Q: What does r²SCAN give for a V_{Mn}[0] center (site 1 of 2) in Mn3PtN (P-4m2, no. 115) (supercell size: 40 atoms)?
A: The mean radial shift ⟨Δr⟩ of the defect's first neighbours (negative if inward) is 0.049 Å and the maximum change in position of a host atom is 0.157 Å.

Q: What does r²SCAN give for a neutral Ga vacancy (site 2 of 3) in ZnGa8Al2 (P4/mmm) (33-atom cell)?
A: The mean radial shift ⟨Δr⟩ of the defect's first neighbours (negative if inward) is -0.096 Å and the maximum change in position of a host atom is 0.162 Å.